* α-aluminium oxide [R-3c], Ni in an interstitial position (Ni_i): HSE 300 K emission peak width (FWHM) for capture of a VBM hole by the +1 charge state 0.86 eV
* Ti2AlC MAX phase [P63/mmc], dilute substitutional B impurity at the C site (B_C): r²SCAN (remark: with a chemical potential of -2.12 eV for the replaced atom) ΔH_sol (elemental solute reference) -0.63 eV
* moganite (silicon(IV) oxide), (110) surface, Si-terminated, with O beneath, from the bulk band edges: HSE conduction band minimum below the vacuum level 1.35 eV; vs experiment: SiO2 (amorphous): electron affinity 0.9 eV (300 K, approximate)
* monoclinic hafnium dioxide [P21/c], La-Y pair (La_Hf–Y_Hf): HSE binding energy of the complex for Fermi energy at mid-gap (energy cost of separating the pair) -0.15 eV, binding energy of the complex for Fermi energy at the conduction band edge (energy cost of separating the pair) -0.15 eV
* Y2Mo3O12 (yttrium molybdate) [P-421m], substitutional Cl impurity at the O site (Cl_O), site 8f at 0.04 0.81 0.1: HSE (+/0) level relative to the valence band maximum 3.93 eV, (+/0) level's depth below the conduction band minimum 1.09 eV
* CrVO4-type InPO4 [Cmcm], O vacancy, site 8f at 0 0.25 0.06: DD-RSH-CAM (remark: further charges may be stable) (2+/+) level relative to the valence band maximum 3.03 eV, (2+/+) level's depth below the conduction band minimum 3.59 eV, (+/0) level relative to the valence band maximum 3.26 eV, (+/0) level's depth below the conduction band minimum 3.37 eV
* CaAl2SiO6 [Cc], substitutional Li impurity at the Ca site (Li_Ca): r²SCAN with HSE06 band edges (remark: further charges may be stable) zero-phonon energy for electron capture at a centre of charge 0 4.64 eV, Franck-Condon shift d_FC for capture of an electron by a center of charge 0 1.44 eV, mean phonon energy ħω for electron capture at q = 0 71 meV, lower bound on the Huang–Rhys factor S for electron capture in charge state 0 20.2, classical ΔE_b for nonradiative electron capture at charge 0 1.77 eV, E_em (radiative e⁻ capture, initial charge 0) 3.20 eV
* Cu3AlSe4(112) slab [I-42m], Cu3Al-terminated, with 4 Se beneath: r²SCAN workfunction 5.34 eV
* huntite-type neodymium gallium borate, substitutional Be impurity at the B site (Be_B), site 9e at 0.44 0 0.5: r²SCAN with HSE06 band edges (remark: further charges may be stable) unpaired electron number in the q = 0 state 1, unpaired electron number in the q = -1 state 0.00
* Li2MgBr4 [Cmmm], substitutional Cu impurity at the Mg site (Cu_Mg): r²SCAN with HSE06 band edges emission FWHM at 300 K for electron capture in charge state 0 0.47 eV
* CaV2O6 (calcium metavanadate) [C2/m], substitutional La impurity at the Ca site (La_Ca): r²SCAN with HSE06 band edges 300 K emission peak width (FWHM) for capture of a VBM hole by the 0 charge state 0.45 eV
* KGaH4 (potassium tetrahydrogallate) [Pnma], substitutional Si impurity at the Ga site (Si_Ga): DD-RSH-CAM (+/-) level relative to the valence band maximum 5.88 eV, (+/-) level's depth below the conduction band minimum 2.35 eV
* beta-trisilicon tetranitride, Al-B pair (Al_Si–B_Si): HSE (0/-) level relative to the valence band maximum 1.04 eV, (0/-) level's depth below the conduction band minimum 4.73 eV, (-/2-) level relative to the valence band maximum 1.75 eV, (-/2-) level's depth below the conduction band minimum 4.02 eV
* ScSbSe3 [P21/m], interstitial H: r²SCAN+rVV10 with HSE06 band edges (+/-) level relative to the valence band maximum 0.49 eV, (+/-) level's depth below the conduction band minimum 0.64 eV
* Li5TaO5 [C2/m], substitutional C impurity at the O site (C_O), site 2d at 0 0.5 0.5: HSE (remark: further charges may be stable) (-/2-) level relative to the valence band maximum 3.13 eV, (-/2-) level's depth below the conduction band minimum 2.23 eV
* Ga2AlAsTe3 [Cm], (010) surface, ending in Ga2AlAsTe3 over Ga2AlAsTe3: r²SCAN+rVV10 average surface stress (f_xx + f_yy)/2 (positive in tension) 0.2 N/m
* Sr2CuGaO3S [P4/nmm], substitutional F impurity at the O site (F_O), site 2c at 0.25 0.25 0.57: DD-RSH-CAM (remark: further charges may be stable) (+/-) level relative to the valence band maximum 2.85 eV, (+/-) level's depth below the conduction band minimum 0.24 eV
* BaMo3O10 (barium trimolybdate) [P21/c], substitutional K impurity at the Ba site (K_Ba): r²SCAN with HSE06 band edges (remark: further charges may be stable) (3+/-) level relative to the valence band maximum 1.37 eV, (3+/-) level's depth below the conduction band minimum 2.39 eV
* PbVO3Cl(001) slab [Pnma], O-terminated, with PbO2 beneath, from the bulk band edges: HSE ionisation energy 8.07 eV
* ScTeCl [Pmmn]: HSE theoretical 1L band gap 1.17 eV
* Be2SnSiP4(101) slab [I-4], P-terminated, with Be and P beneath, from the bulk band edges: r²SCAN conduction band minimum below the vacuum level 4.36 eV
* HfSiO4 (hafnium(IV) silicate) [I41/amd], vacancy-H pair (V_O–H_i): HSE defect magnetic moment μ in the q = +3 state 0 μB, defect magnetic moment μ in the q = -1 state 0 μB, defect magnetic moment μ in the q = -2 state 1 μB, defect magnetic moment μ in the q = -3 state 0 μB
* RbAg3Te2 [C2/m], (111) surface, ending in Ag over Te, from the bulk band edges: HSE conduction band minimum below the vacuum level 3.49 eV
* HgCd2Se3 [Cc], Hg-on-Cd antisite (Hg_Cd), site 4a at 0.5 0.08 0.5, in the growth that favours it most: r²SCAN+rVV10 with HSE06 band edges defect formation energy E^f for a mid-gap Fermi level 0.05 eV
* AgGaTe2 (silver gallium ditelluride) [I-42d], interstitial Ag (Ag_i): HSE (+/0) level relative to the valence band maximum 1.27 eV, (+/0) level's depth below the conduction band minimum 0.00 eV
* NaCuTiS3 [Pnma], substitutional Mg impurity at the Cu site (Mg_Cu): r²SCAN with HSE06 band edges unpaired electron number in the q = +1 state 0.00, unpaired electron number in the q = 0 state 1
* cinnabar (mercury(II) sulfide), substitutional N impurity at the S site (N_S), in the growth that favours it most: r²SCAN+rVV10 with HSE06 band edges defect formation energy E^f for a mid-gap Fermi level 3.95 eV
* Rb4Mg3H10 [Cmce], H vacancy, site 8f at 0 0.24 0.36: HSE (+/0) level relative to the valence band maximum 2.78 eV, (+/0) level's depth below the conduction band minimum 1.68 eV, (0/-) level relative to the valence band maximum 3.83 eV, (0/-) level's depth below the conduction band minimum 0.63 eV
* CuI2Cl [P21/m]: r²SCAN+rVV10 interlayer binding energy without relaxation of the isolated layer 34.1 meV/Å², bulk layer spacing d 4.90 Å, shortest interlayer contact 3.14 Å
* TiPt5Ga(001) slab [P4/mmm], terminated by half a plane of Ga, with 2 Pt beneath: r²SCAN average surface stress (f_xx + f_yy)/2 (positive in tension) 1.0 N/m
* La2Zn2O5 [Pnma], O vacancy, site 8d at 0.21 0.52 0.29, in the growth that favours it most: r²SCAN with HSE06 band edges (remark: further charges may be stable) defect formation energy E^f for a mid-gap Fermi level 1.14 eV
* Mg5SeS4(110) slab [I4/mmm], Mg5SeS4-terminated, with Mg5SeS4 beneath, from the bulk band edges: r²SCAN conduction band minimum below the vacuum level 2.26 eV